* DyMn3Rh3As4 (Amm2): GGA-PBE cell parameter a 3.845 Å, unit-cell parameter b 7.180 Å, c lattice constant 12.40 Å
* CoCu (C2/m): GGA-PBE average DOS within approximately ±0.2 eV of the Fermi level 0.981 states/eV per atom, average v_F 2.615 10⁵ m/s, spin polarization near E_F -65.40 %, maximum local spin moment 1.596 μB
* monoclinic Pt₂Co₂GeSi₃ (Pm, monoclinic): GGA-PBEsol V/N 13.4 Å^3/atom
* hexagonal Zn₂HgS₃ (P6₃mc, hexagonal): MACE-MPA-0 (machine-learned potential) G_Hill 23.05 GPa, aggregate Young's modulus Y (VRH) 61.26 GPa, c11 89.44 GPa, c12 46.12 GPa, c13 37.42 GPa, c33 118.0 GPa